Simulation summary

Calculations on WTiBiO6 (space group C2, monoclinic) with r²SCAN+U yield an electrons per atom (filled shells, Bi 6s) of 1.8, a band centre from the valence band top (filled shells, Bi 6s) of -9.79 eV, an electrons per atom (filled shells, Bi 6p) of 1.1, a band centre from the valence band top (filled shells, Bi 6p) of -5.92 eV, an electrons per atom (filled shells, Ti 3d) of 1.9 and a band centre from the valence band top (filled shells, Ti 3d) of -5.34 eV.

With r²SCAN+rVV10, we obtain for GaPSe4 (space group C2/c, monoclinic) a bulk modulus of 15 GPa.